When AuGeTe in P2_13, no. 198 is calculated with r2SCAN, the formation energy per atom is -0.04 eV atom⁻¹. We ran r2SCAN on ordered In0.25Ga0.75Te in P6_3mc, no. 186 and found that its formation energy per atom is -0.44 eV atom⁻¹. When double perovskite Sr2AlTaO6 in Fm-3m is calculated with r2SCAN, the formation energy per atom is -3.38 eV atom⁻¹. When Zr2N2S in P63/mmc is calculated with r2SCAN+rVV10, the formation energy per atom is -2.04 eV atom⁻¹.